Computed values

| Compound | Space group | System | Functional | Remark | Result |
|---|---|---|---|---|---|
| O vacancy with added H near the interface of amorphous Al2O3 on ZnO(11-20) | - | 0.5 Å from interface 1 on the amorphous Al2O3 side | r²SCAN | one site in one model; the passivant doesn't stay bonded at the defect; its depth differs with its charge; this method missed its lab check | O-H bond length (charge state +3) 0.983 Å; harmonic O-H stretch wavenumber (charge state +3) 3344 cm-1; anharmonic O-H stretch wavenumber (charge state +3) 3040 cm-1; harmonic O-D stretch wavenumber (charge state +3) 2435 cm-1; anharmonic O-D stretch wavenumber (charge state +3) 2275 cm-1 |
| theta-aluminium oxide | C2/m | (Hf_Al–Hf_Al) defect complex, charge +1, spin 1/2, on the Al site with 6 O at a mean 1.93 Å and the Al site with 6 O at a mean 1.93 Å, about Cs symmetry, nucleus: Al with 6 O at 1.84 to 2.01 Å, 3.01 Å from the atom with the most spin, mean of 2 alike | DD-PBE0 on HSE06 geometries | - | quadrupole coupling eQVzz/h of ²⁷Al -1.85 MHz; net spin on the atom (in its Voronoi cell) 0.002 electrons |
| monoclinic ZrO2 | P21/c | Rh on Zr's site | r²SCAN | - | Bader charge of the Rh atom (defect charge -5) -0.10 e |
| hydroxylated monoclinic HfO2(001), with 7.6 bridging OH per nm² | - | C atom (in C4HF6; bonded to 2 C and F) of reacted hexafluorobutadiene (turned into C4HF6 (with H from the slab, on Hf and O)), coverage 0.95 per nm² | PBEsol ΔSCF on r2SCAN+rVV10 geometries | its lab check passed, but had no case like this; other products may be lower | core-level C 1s binding energy (from the vacuum level of the adsorbate-free surface, calibrated to one measured line) 293.08 eV |
| clean β-Ga2O3(010) surface | - | surface Ga atom (bonded to 5 O; 1.7 Å below the adsorbate-free surface's top heavy atom) beside reacted HCl (split into Cl (on Ga) and H (on O)), coverage 0.73 × 10¹⁴ cm⁻² | PBEsol ΔSCF on r2SCAN+rVV10 geometries | its lab check passed, but had no case like this; the surface is metastable, as it has a lower form; other products may be lower | core-level Ga 2p3/2 binding-energy shift (relative to the substrate's own line) 0.09 eV |
| Zn2SnO4 (P4122), with 3.12% of O replaced by H (1.5 × 10^21 cm^-3) | - | periodic array of neutral dopants, site beside 3 Zn and 1 Sn, at the undoped r2SCAN lattice, site symmetry 1, no SOC | HSE06 on r2SCAN geometries | not checked against measurements | number of free electrons per dopant 1; calculated band gap of the undoped host 3.226 eV |
| cubic indium monophosphide | F-43m | (Cd_In–P_In) defect complex, charge-state-specific ground-state geometry | HSE06 | - | transition level above valence band (+1/0) 1.22 eV; pressure coefficient of the transition level's height above the valence band (+1/0) 25 meV/GPa; pressure coefficient of the transition level's depth below the conduction band (+1/0) 64 meV/GPa |
| clean Ru(0001) surface | - | C atom (bonded to H, 2 C and Hf, and to Ru of the surface) of intact adsorbed Hf(MeCp)2Me(OMe), coverage 0.63 × 10¹⁴ cm⁻² | PBEsol ΔSCF on r2SCAN+rVV10 geometries | its lab check passed, but had no case like this; partly dissociated, with a bond stretched by over 18%; at best metastable, as a reacted form is lower | core-level C 1s binding energy (from the Fermi level, calibrated to one measured line) 284.57 eV |
| Ga-Zn-O in the amorphous phase (Ga:Zn at. ratio 5:1) | - | Ga atom (bonded to 4 O; 2.52 Å from the defect) at interstitial H (charge -1; as a hydroxyl; nearest metals Ga at 2.4 Å, Ga at 2.5 Å, Ga at 2.5 Å, Ga at 2.7 Å and Ga at 2.9 Å) | HSE06 on r2SCAN geometries | such values missed their lab check; a learned potential made the glass; metals trap two of the electrons; includes a lasting rearrangement of the glass | quadrupole coupling C_Q of ⁷¹Ga 22.9 MHz |
| Hf0.5Zr0.5O2 (polar orthorhombic, Pca2_1) co-doped with Al on 6.25% and Ti on 3.12% of cation sites, with charge-compensating vacancies on 1.56% of the O sublattice | - | zero external stress, one Zr15Hf14Al2TiO63 SQS supercell, one domain, index 1 for the long axis and 3 for the polar axis, pointing along P relative to fluorite | LDA | not checked against measurements | piezoelectric constant e33 -1.40 C/m²; piezoelectric constant e31 -1.14 C/m²; piezoelectric constant e32 -1.46 C/m²; piezoelectric constant e15 -0.13 C/m²; piezoelectric constant e24 0.98 C/m² |
| cubic columbium | Im-3m | Au_Nb at the 1/2⟨111⟩ edge dislocation, dislocation with b = 1/2⟨111⟩ lying along ⟨112⟩ in the (110) slip plane, defect–image distance 8.0 Å along the line | RPBE on PBEsol geometries | the same calculation in r2SCAN missed its lab check in other metals; only the best place tried, as it's hardly bound or is repelled | binding energy to the dislocation (positive if they attract) 0.01 eV |
| wurtzite ZnO with Co on 33.3% of the cation sites | - | stress-free, one quasi-random Zn32Co16O48 cell | HSE06 | not checked against measurements; an electronic state is unsure | electromechanical coupling kt² 6.3 % |